| crystal | space group | case | functional | remark | formation energy [eV per atom] |
|---|---|---|---|---|---|
| Sb4S3Te3 | Cm | - | rSCAN | doubtful: it includes the strain energy of another functional's geometry | 0.09 |
| PtPdF₆ | R3̄, #148 | - | PET-MAD-S 1.6 (machine-learned potential) | - | -1.42 |
| CuSe | Pmmn | sheet, 1 layer | PET-MAD-S 1.6 (machine-learned potential) | doubtful: it includes the strain energy of another functional's geometry | -0.04 |
| Fe₂MnSi | Fm3̄m, #225 | - | PET-OMat-S (machine-learned potential) | - | -0.36 |
| In₇As₂Sb₅ | R3m, #160 | - | PBE+D3 | doubtful: it includes the strain energy of another functional's geometry | -0.15 |
| BaH₂GeO₄ | I4̄2d, #122 | - | WC | doubtful: it includes the strain energy of another functional's geometry | -1.94 |
| HfBaO₂ | R3m, #160 | - | PBEsol | doubtful: it includes the strain energy of another functional's geometry | -2.29 |
| InAlSc₂Y₄N₈ | Pm, #6 | - | PBEsol | doubtful: it includes the strain energy of another functional's geometry | -1.56 |